Calculated properties

| Compound | Space group | Case | Method | Remark | Result |
|---|---|---|---|---|---|
| [Ti(OH)4(H2O)2](aq) + HNO2 ⇌ [Ti(NO2)(OH)3(H2O)](aq) + 2 H2O | - | ligand, in any protonation state: nitrite | ωB97M-V/SMD//B3LYP-D4 with no outer waters | not checked against measurements, and ωB97M-V/SMD's mean absolute error on binding constants is 8.1 log units | log10 equilibrium constant (25 °C) 6.1; standard molar Gibbs energy of reaction at 25 °C -35.0 kJ/mol |
| H_i near the a-Al2O3/a-In3GaZn2O8 interface | - | site in a-In3GaZn2O8 at 2.1 Å from interface no. 1, bound to 1 O in the +1 state and to 1 In plus 1 Zn in the -1 state | HSE | one site in one model; shallow levels aren't counted; includes a wider rearrangement of the stack | stable charge state q for any EF in the a-In3GaZn2O8 gap 1 e |
| interstitial W inside the layer in free-standing monolayer WSe2 (2H) under 4% biaxial tension | - | - | HSE | such values missed their lab check | (+1/0) donor level above the valence band 0.48 eV; (+1/0) donor level below the conduction band 1.00 eV; (+1/0) transition level referenced to vacuum -5.11 eV |
| Mg/Mo(110), single adatom at a close-packed step | - | - | transition-state theory on r2SCAN+rVV10 | this method missed its lab check on barriers; the slab's magnetism may be an artefact | terrace hopping rate per path at 25 °C 1.2e+09 s⁻¹; terrace hopping rate per path at 100 °C 5.6e+09 s⁻¹; terrace hopping rate per path at 250 °C 3.3e+10 s⁻¹; terrace hopping rate per path at 400 °C 9e+10 s⁻¹ |
| monoclinic ZrO2(-111) hydroxylated to 4.5 bridged OH groups/nm² | - | O atom (in C5H6OZr; bonded to H and Zr, and to Zr of the surface) of the adsorbed product of the step (O)2Zr(C5H5)(NMe2)* + H2O → (O)2Zr(C5H5)(OH)* + HNMe2 (earlier: ZrCp(NMe2)3 binds at O-H and loses NMe2 as HNMe2, then the grafted group loses NMe2 as HNMe2 to another O-H), adsorption density 0.75 nm⁻² | r2SCAN ΔSCF on r2SCAN+rVV10 geometries | its lab check passed, but had no case like this; the product may have lower forms | O 1s binding energy (referenced to the vacuum level of the adsorbate-free surface, calibrated to one measured line) 535.82 eV; O 1s BE shift from the substrate signal 1.16 eV; initial-state contribution to the O 1s core-level shift relative to the substrate peak 0.16 eV; screening component of the substrate-referenced oxygen 1s binding-energy shift 1.00 eV |
| H2O + GeH2(SiH3)2 → GeH2(OH)(SiH3) + SiH4 (in water) | - | 1 M undissociated species in pure water, implicit solvent only | ωB97M-V/SMD//B3LYP-D4 | checked against only a few measurements | G(products) − G(reactants) at 25 °C -3.8 kJ/mol; ΔE_elec of reaction 14.4 kJ/mol |
| Ir(CH2CHCH2)(CH2CHCH)* → Ir(CH2CHCH2)* + CH2CHCH* over the Si-terminated (011) facet of IrSi (b < a < c) | - | - | harmonic transition-state theory on RPBE//rev-vdW-DF2 | the barrier may be too low, as DFT didn't follow the whole path | log10 of the forward rate coefficient in s⁻¹ at 200 °C 11.0; log10 of the forward rate coefficient in s⁻¹ at 300 °C 11.5; log10 of the forward rate coefficient in s⁻¹ at 400 °C 11.9; log10 of the site-normalized backward rate constant in s⁻¹ at unit coverages, 300 °C 5.6 |
| CdTe | #216 | (111) intrinsic stacking fault, 2% biaxial tensile strain in the plane | PBEsol on r2SCAN geometries | not checked against measurements | planar fault energy 14.2 mJ/m² |
| formation of Al(CH3CH(CH2)CH3)* and I* from Al(CH3CH(CH2)CH3)I* on the Al-terminated (110) facet of Al3Ti | - | - | harmonic transition-state theory on optB88-vdW//rev-vdW-DF2 | the same calculation in rev-vdW-DF2 missed its lab check on barriers | log10 of the forward rate coefficient in s⁻¹ at 200 °C 11.1; log10 of the forward rate coefficient in s⁻¹ at 300 °C 11.3; log10 of the forward rate coefficient in s⁻¹ at 400 °C 11.4; log10 of the site-normalized backward rate constant in s⁻¹ at unit coverages, 300 °C 12.4 |
| gaseous La(SMe)3⁻ | - | doublet, anion of: tris(methanethiolato)lanthanum | ωB97X-D3(BJ) | - | vibrational zero-point energy 3.158 eV |
| 4H-SiC | - | Si_C, lowest-energy structure taken separately for each charge | DD-r2SCAN | not checked against measurements | defect relaxation volume for q = 0 15.7 Å³; biaxial strain coefficient of the formation energy, (001) plane, tensile strain positive, charge state q = 0 -414 meV/%; dE_f/dε (uniaxial stress ∥ [100], tensile ε > 0, q = 0) -165 meV/% |
| monoclinic HfO2 | #14 | Co_Hf, net spin moment: 2 μB for charge +1, 3 μB for charge 0, metastable defect configuration for charge 0 | DD-r2SCAN | the same atoms are lower as another defect; the spin is unsure; a lower electronic state was found | (+1/0) donor level above the valence band 0.99 eV; (+1/0) donor level below the conduction band 5.59 eV |
| zero-bias MIM junction of FE Hf0.5Zr0.5O2(001) (Pca2_1) with W(110) on both sides | - | 8 cation planes thick, ordered alloy, bcc W strained to fit the film, abrupt single-domain model, polarization counted from cubic fluorite, with Ti in place of all the outermost cations at its top interface, polarized away from the top interface | r2SCAN+rVV10 | the same calculation in HSE06 missed its lab check | electron Schottky barrier height with polarization pointing away from the interface 1.81 eV; Schottky barrier for electrons ΦBn (P toward the contact) 1.97 eV; Φp (P pointing away from the interface) 2.84 eV; EF − EV at the interface that the polarisation points towards 2.67 eV |
| the reaction Ti(CH3)Cl2* + AlH3Cl* → TiH(CH3)Cl2* + AlH2Cl* on Al-terminated γ-TiAl(110) | - | - | rev-vdW-DF2 | this method puts whole depositions too far uphill; a bond is so stretched that an adsorbate may be little more than its pieces | energy change of the surface reaction, each species adsorbed on its own -0.30 eV |
| a shorted capacitor of polar (Pca21) ZrO2 (001) between Ta(110) electrodes | - | 8 cation planes thick, bcc Ta strained to fit the film, abrupt single-domain model, polarization counted from cubic fluorite | r2SCAN+rVV10 | not checked against measurements | Pz(film center)/Pz(bulk) 107 % |
| a Si dangling bond (backed by two C and one N) near the interface of nitrided SiO2 on 4H-SiC(11-20) | - | 0.6 Å into the 4H-SiC from interface 2, total charge 0, reaction: Si-H + HF → Si-F + H2 | r²SCAN | one path at one site in one model; not checked against measurements | energy of the initial state with respect to a lone neutral passivated site and a free HF molecule 0.54 eV; saddle-point energy measured from the neutral passivated site and a gas-phase HF molecule at infinite separation 1.86 eV; E_final − [E(isolated neutral passivated site) + E(HF, gas)] -0.16 eV; ΔE(∞), reactants and products each at infinite separation -1.38 eV |
| amorphous 2:1:2 indium-gallium-zinc oxide | - | In atom (bonded to 5 O; to 6 O without the defect; 1.98 Å from the defect) at an O vacancy (charge 0; the missing O was bonded to 1 In, 1 Ga and 1 Zn; nearest metals Ga at 1.6 Å, Zn at 1.6 Å, In at 2.0 Å, In at 3.5 Å and Ga at 3.6 Å) | r²SCAN | not checked against measurements; a learned potential made the glass; with the core hole its sign may differ | initial-state ΔBE(In 1s) vs. the In mean in the defect-free film 0.07 eV; initial-state In 1s core-level shift (CLS) from the same atom's binding energy in the pristine structure 0.56 eV |
| amorphous HfO2 between TiN(001) electrodes with 5.2 more O per nm² | - | O atom (bonded to 1 Al at 1.77 Å and 2 Hf at 2.12 to 2.16 Å; bonded to the added Al; 2.1 Å into the amorphous HfO2 from the electrode's outer plane) at Al on Ti's site (0.9 Å outside the electrode's outer plane) in a stack | r²SCAN | one small model of the interface; the stack has a lower, rebuilt form; includes a wider rearrangement of the stack; atoms move off their sites | ground-state Bader charge of O -1.49 e; increase in electron population on the core-hole atom from states within about 1 eV of the Fermi energy 0.00 |
| (10-10) 180° domain wall in wurtzite InN | - | IDB* model of the zigzag inversion domain boundary, ε11 = ε22 = +2% (3 = polar axis) | r2SCAN+rVV10 | one structure has almost no gap | average bond length of In in the domain interior 2.176 Å; mean In bond length at the domain wall 2.175 Å; average bond distance around In in the transition state of domain-wall migration 2.206 Å |
| gas-phase dissociative ionization e⁻ + VCp2 → VCp + Cp⁺ + 2 e⁻ | - | - | PBE0-D3(BJ)//ωB97X-D3(BJ) | not checked against measurements | minimum energy thermochemically required for the reaction at 0 K 13.21 eV |
| gaseous InH3(NCMe) | - | name: (acetonitrile)trihydridoindium | ωB97X-D3(BJ) | - | indium–hydrogen distance (centre to ligand) 1.729 Å; In-N internuclear distance 2.414 Å; H–In–H angle 119 degrees; angle subtended at In by H and N 96 degrees |
| gaseous BMeCl | - | name: chloro(methyl)boron | ωB97M-V without VV10//ωB97X-D3(BJ) | - | dipole moment 1.34 D |
| polar orthorhombic (Pca21) Hf0.5Zr0.5O2 with Mg on 6.25% of the cation sites and compensating vacancies on 3.12% of the O sites | - | (001) film at 0% biaxial strain, one quasi-random Hf15Zr15Mg2O62 cell | r2SCAN+rVV10 | - | effective number of nearest neighbors of O 3.4; mean O bond length 2.129 Å |
| Nb | #229 | 1/2⟨111⟩ edge dislocation with an H interstitial, 1/2⟨111⟩(110) slip system, dislocation line along ⟨112⟩, one defect every 8.0 Å along the dislocation | GGA-PBEsol | the same calculation in r2SCAN missed its lab check in other metals | defect–dislocation interaction energy, with attraction counted as positive 0.18 eV |